Simulation summary

H₃O⁺-assisted cleavage of the Si–N bond by H₃PO₄ in water for the Si(CH₂SiH₃)(OH)₂-NHSiH₃ cluster model of SiCN, with 3 extra water molecules treated explicitly, 1 mol L⁻¹ preassembled etchant, via an associative pathway by ωB97M-V/SMD//B3LYP-D4 (remark: this method missed its lab check) => Gibbs energy of the reactant complex relative to the separated reactants (25 °C) 13.6 kJ/mol, Gibbs energy of the first transition state relative to the separated reactants (Si-O forms, 25 °C) 43.8 kJ/mol, Gibbs energy of the intermediate relative to the separated reactants (adduct, 25 °C) 13.6 kJ/mol, Gibbs energy of the product complex relative to the separated reactants (25 °C) -49.3 kJ/mol
aqueous hydrolysis of the silicon model compound Si(SiH₃)(OH)₂-SiH₃ at the Si-Si bond, direct mechanism in pure water, no adduct, 2 extra explicit H2O by r2SCAN-D4/SMD//B3LYP-D4 (remark: this method missed its lab check) => Gibbs energy of the reactant complex relative to the separated reactants (25 °C) 3.0 kJ/mol, Gibbs energy of the first transition state relative to the separated reactants (Si-O forms and Si-Si breaks, 25 °C) 89.1 kJ/mol, Gibbs energy of the intermediate relative to the separated reactants (with the bond broken and a new group on the center, 25 °C) 75.2 kJ/mol, Gibbs energy of the second transition state relative to the separated reactants (H transfer, 25 °C) 73.1 kJ/mol, Gibbs energy of the product complex relative to the separated reactants (25 °C) -95.5 kJ/mol
oxidation of the Ge-Ge bond in the SiGe cluster model Ge(GeH₃)(SiH₃)(OH)-GeH₃ by aqueous H₂O₂, 3 additional explicit water molecules, 1 M etchant, single-step oxidation by LC-ωPBE-D3(BJ)/SMD//B3LYP-D4 (remark: this method missed its lab check) => Gibbs energy of the reactant complex relative to the separated reactants (25 °C) 18.8 kJ/mol, Gibbs energy of the transition state relative to the separated reactants (2 Ge-O bonds form, Ge-Ge breaks and O-O breaks, 25 °C) 172.5 kJ/mol, Gibbs energy of the product complex relative to the separated reactants (25 °C) -347.8 kJ/mol
HF attack on an Al(OH)₂(H₂O)-AsH₂ cluster representing AlAs with Al–As bond rupture in aqueous medium, 3 added explicit waters, c(etchant) = 1 mol/L, via initial addition of the new group to the metal by LC-ωPBE-D3(BJ)/SMD//B3LYP-D4 (remark: this method missed its lab check; includes the metal's uptake of water; the metal may hold too few waters) => Gibbs energy of the reactant complex relative to the separated reactants (25 °C) -14.6 kJ/mol, Gibbs energy of the first transition state relative to the separated reactants (Al-F forms and 2 H transfers, 25 °C) 18.2 kJ/mol, Gibbs energy of the first intermediate relative to the separated reactants (with the bond whole and a new group other than water on the metal, 25 °C) -46.4 kJ/mol, Gibbs energy of the second transition state relative to the separated reactants (2 H transfers, 25 °C) -2.0 kJ/mol, Gibbs energy of the second intermediate relative to the separated reactants (with the bond whole and a new group other than water on the metal, 25 °C) -64.5 kJ/mol, Gibbs energy of the third transition state relative to the separated reactants (Al-As breaks, 25 °C) -59.0 kJ/mol
H₃O⁺-assisted cleavage of the Sn–O bond by HF in water for the Sn(OH)₂F-OSn(OH)₃ cluster model of SnO₂, extra explicit H2O: 3, etchant: 1 mol/L, preassociated, pathway: metal binds incoming ligand first by ωB97M-V/SMD//B3LYP-D4 (remark: this method missed its lab check; includes the metal's uptake of water; the metal may hold too few waters; forms with a further bridge, which can be much lower, were left out) => Gibbs energy of the reactant complex relative to the separated reactants (25 °C) -135.0 kJ/mol
the aqueous cleavage of the Ge-O bond of Ge(OH)3-OH by HF with H3O⁺, 3 further explicit waters, etchant at 1 mol/L, its parts already together, associative path by PBE0-D3(BJ)/SMD//B3LYP-D4 (remark: this method missed its lab check) => Gibbs energy of the reactant complex relative to the separated reactants (25 °C) 15.3 kJ/mol, Gibbs energy of the first transition state relative to the separated reactants (Ge-F forms and 2 H transfers, 25 °C) 35.8 kJ/mol, Gibbs energy of the intermediate relative to the separated reactants (adduct, 25 °C) 4.6 kJ/mol, Gibbs energy of the second transition state relative to the separated reactants (Ge-O breaks, 25 °C) 22.5 kJ/mol, Gibbs energy of the product complex relative to the separated reactants (25 °C) 5.3 kJ/mol
aqueous oxidation of the Si-Si bond of SiH(OSiH3)(SiH3)-SiH3 (a cluster model of silicon's native oxide) by H2O2 with F⁻, 3 more explicit waters, c(etchant) = 1 mol/L, etchant preassembled, oxidation in multiple steps by r2SCAN-D4/SMD//B3LYP-D4 (remark: this method missed its lab check) => Gibbs energy of the reactant complex relative to the separated reactants (25 °C) 20.7 kJ/mol, Gibbs energy of the first transition state relative to the separated reactants (Si-O forms and H transfer, 25 °C) 39.5 kJ/mol, Gibbs energy of the intermediate relative to the separated reactants (adduct, 25 °C) 39.6 kJ/mol, Gibbs energy of the second transition state relative to the separated reactants (Si-O forms, Si-Si breaks, O-O breaks and H transfer, 25 °C) 44.4 kJ/mol, Gibbs energy of the product complex relative to the separated reactants (25 °C) -497.4 kJ/mol
the aqueous cleavage of the Si-Ge bond of Si(GeH3)(OH)2-GeH3 (a cluster model of SiGe) by F⁻, 6 further explicit waters, etchant at 1 mol/L, associative path by PBE0-D3(BJ)/SMD//B3LYP-D4 (remark: this method missed its lab check) => Gibbs energy of the reactant complex relative to the separated reactants (25 °C) -1.9 kJ/mol, Gibbs energy of the first transition state relative to the separated reactants (Si-F forms, 25 °C) 35.7 kJ/mol, Gibbs energy of the first intermediate relative to the separated reactants (adduct, 25 °C) 19.1 kJ/mol, Gibbs energy of the second transition state relative to the separated reactants (Si-Ge breaks, 25 °C) 28.7 kJ/mol, Gibbs energy of the second intermediate relative to the separated reactants (with the bond broken and a new group on the center, 25 °C) 2.8 kJ/mol, Gibbs energy of the third transition state relative to the separated reactants (H transfer, 25 °C) 8.8 kJ/mol